{"compound": "non-crystalline HfO2 with 6.7 surface OH groups per square nanometer", "system": "BCl3 adsorbed, supercell area of 1.19 nm²", "method": "optB88-vdW//r2SCAN+rVV10", "remark": "not checked against measurements; includes a surface proton's move; one patch of a glass that a learned potential made", "E_ads of the molecule (negative = bound) [eV]": -2.09}
{"compound": "gaseous Zr(C17H29)(C7H7) (C17H29 has SMILES CC(C)c1c[c-](C(C)C)c(C(C)C)c1C(C)C, C7H7 has SMILES C1=CC=C[CH-]C=C1)", "system": "from the crystal with space group P21/c, 4 formula units per primitive cell", "method": "rev-vdW-DF2", "electric dipole moment [D]": 2.92, "average length of the Zr–C bonds [Å]": 2.425}